First-principles data

PBEsol + Kubo-Greenwood gives randomly placed Ti atoms on Si sites in TiSi (space group Pnma) (6.2 per 100 lattice sites, or 12% of the Si sites, begun with parallel moments, atoms at rest, averaged over directions) (remark: may be somewhat high, as the method gives the perfect crystal a resistivity too; the host has few or slow carriers, so it may be off severalfold; relaxed without spin) a ρ0↑ (↑ = spin parallel to the starting moments) of 340 uOhm cm and a spin-down residual resistivity (spin antiparallel to the initial moments) of 340 uOhm cm.